Br4F2K2Nb (space group C2/m, #12)
functional: r2SCAN+rVV10
volume per atom: 27 Å^3/atom

BaNi3Zn5 (space group Cmcm, #63)
functional: r2SCAN+rVV10
volume per atom: 17 Å^3/atom

double perovskite Ca2CoO6Te
functional: r2SCAN+rVV10
volume per atom: 12 Å^3/atom

Rb2Au3TlAs2 (space group R-3m)
functional: r2SCAN+rVV10
volume per atom: 28 Å^3/atom

C2FeO6Zn (space group R-3, #148)
functional: r2SCAN+U
volume per atom: 10 Å^3/atom

cadmium disulfate (space group P1, #1)
functional: r2SCANh
volume per atom: 14 Å^3/atom

MnRuSb (space group P4/nmm, #129)
functional: r²SCAN
volume per atom: 18 Å^3/atom

AlCrF5 (space group C2/c, #15)
functional: r2SCAN+U
volume per atom: 12 Å^3/atom

CoPd (space group R-3m, #166)
functional: r²SCAN
volume per atom: 13 Å^3/atom

BeCrF5Na (space group C2/c, #15)
functional: r2SCAN+U
volume per atom: 12 Å^3/atom

chromium(III) arsenite (space group Pnma, #62)
functional: r²SCAN
volume per atom: 11 Å^3/atom

OsSi3Sm (space group I4mm, #107)
functional: PBE
volume per atom: 18 Å^3/atom